DFT results

Task: estimate the DFT (PBEsol) result for a Ti dopant on a Hf site (site 2 of 2) in trigonal NbTa2Hf3C6 in #164 (on 1 of 9 sublattice sites).
Answer: DOS within ~0.4 eV of E_F 0.279 states/eV per atom

Task: estimate the DFT (PBEsol) result for the (110) surface of Sc5As4S in I4/m (12.0 Å film).
Answer: DOS within ~0.2 eV of E_F 0.216 states/eV per atom

Q: What does DFT (PBEsol) give for the (11-20) surface of Cd2Hg3S2Te3 in R3m (8.8 Å film)?
A: The ionization energy is 5.2 eV.

Q: What does HSE06 hybrid DFT give for a Rh dopant on a Sn site in stannite SnHgCu2Te4 (on 1 of 4 sublattice sites) (remark: doubtful: it includes the strain energy of another functional's geometry)?
A: The substitution energy is 1.2 eV.

Task: estimate the PBEsol+DMFT result for a neutral Bi vacancy (site 3 of 3) in LaBi3Fe4O12 in Pm (40-atom cell).
Answer: long-time d-shell moment in the paramagnet (maximum over sites) 4.415 μ_B and maximum short-time (τ = 0) d-shell moment 4.484 μ_B

Q: What does SG4 give for a neutral Cu-on-Ti antisite defect in rhombohedral Al4CuCoTi2 in #166 (32-atom supercell, elemental reference states)?
A: The E_f is -1.4 eV.

Task: estimate the r2SCAN meta-GGA result for the neutral B interstitial in tetragonal InAuMg2 in #123 (cell size N_atoms = 32).
Answer: greatest distance moved by any host atom 0.365 Å

Task: estimate the r2SCAN meta-GGA result for Sn3SiGe2N8 in Cm (remark: doubtful: two programs disagree under PBEsol).
Answer: E_f 0.0 eV/atom

Task: estimate the r2SCAN meta-GGA result for Rh5PtNi2 in Cm.
Answer: volume per atom 13 A^3/atom

Task: estimate the r2SCAN+D3(BJ) result for Bi substituting for Sn (next to 3 S and 3 Se) in Sn3PtS4Se4 in Pm (1 in 6).
Answer: substitution energy 1.5 eV

Q: What does HSE06 hybrid DFT give for the tetragonal FePdOTe (101) surface in #129 (t_film = 7.0 Å)?
A: The calculated energy gap is 0.0 eV.

Task: estimate the r2SCAN meta-GGA result for triclinic MgKSbBr5Cl in #1 (remark: doubtful).
Answer: direction-averaged hole mass m_h (harmonic mean) 3.422 mₑ